Simulation summary

stannite Cu2HgGeS4 [I-42m] was studied in r2SCAN (remark: without LO-TO splitting), where its highest phonon wavenumber at q = 0 (without LO–TO splitting) equals 373 cm-1. IrIn2 [C2/m] (+4.5% biaxial strain in the (001) plane) was studied in MACE-MPA-0 (machine-learned potential) (remark: without LO-TO splitting), where its highest phonon wavenumber at q = 0 (without LO–TO splitting) equals 149 cm-1.